Calculated properties

Formula  Symmetry  System  Theory  Remark  Result
Co4Pd3Ni3  P3m1  Zn substituting for Pd (site 3 of 3), 11.1% Zn  GGA-PBEsol  -  unit-cell edge length a 2.573 Å; lattice constant c 20.59 Å; mean distance between the dopant and its 12 nearest neighbours 2.639 Å; atomic volume change ΔΩ/Ω_0 -0.580 %
In2STe2 (100)  Imm2  film 6.5 angstroms in thickness  r2SCAN+D4  -  computed direct gap E_g,dir 1.704 eV
Fe2Pd9Bi  P4/mmm  silver on the palladium site (site 4 of 4), 1 of 18 replaced  rMS-RPBEl  doubtful: it includes the strain energy of another functional's geometry  energy of substitution 0.5 eV
Ni5Si (010)  Pmmn  film 10.9 angstroms in thickness  GGA-PBEsol  -  surface energy γ 2.7 J m⁻²
1T-niobium(IV) telluride  -  2D slab, number of layers: 4  LDA  -  energy of cleavage 0.3 J m⁻²
Sr2ZnPAs (100)  Cmc21  film 4.2 angstroms in thickness  HSE  -  computed direct gap E_g,dir 0.855 eV
Ga3SeS2  Cm  sheet, 1 layer  HISS  -  computed E_gap 3.7 eV
MgGa2 (0001)  P63/mmc  film 6.8 angstroms in thickness  r²SCAN  doubtful: the cells may differ in a second way, such as a distortion that only some of them made, so their differences needn't come from the stated change  D(E) averaged from about 0.2 eV below to about 0.2 eV above E_F 0.353 states/eV per atom
Rb2ReBr6  Fm-3m  -  PBE0  not the ground state  computed largest gap near E_F 3.430 eV; computed gap between the highest occupied and lowest unoccupied levels 3.430 eV; largest atomic spin magnetic moment 2.285 μ_B
Li2HgSiSe4 (100)  I-42m  film 5.7 angstroms in thickness  HSE12  -  computed direct gap E_g,dir 2.557 eV
NaCl-type cerium monoxide (001)  -  film 9.8 angstroms in thickness  GGA-PBEsol  -  electron work function 2.3 eV
Ca2FeN2  C2/m  -  GGA-PBEsol  not the ground state  D(E) averaged from about 0.4 eV below to about 0.4 eV above E_F 0.373 states/eV per atom; near-E_F spin polarization -2.00 %; largest atomic spin magnetic moment 1.447 μ_B
Ti5Zn2Al  I4/mmm  niobium on the titanium site (next to 4 Al and 8 Ti), 1 of 20 replaced  BEEF-vdW  -  D(E) averaged from about 0.4 eV below to about 0.4 eV above E_F 1.060 states/eV per atom
Pt2S3Se  -  2D slab  HSEsol  -  electron affinity 4.4 eV
AuAg2In  P4/mmm  -  r2SCAN+SOC  -  D(E) averaged from about 0.4 eV below to about 0.4 eV above E_F 0.308 states/eV per atom
HfMoO4  Cmmm  neutral hafnium-site vacancy, 24-atom host supercell  r²SCAN  -  near-E_F spin polarization 96.90 %; net spin magnetic moment per cell 4 μ_B; largest atomic spin magnetic moment 0.699 μ_B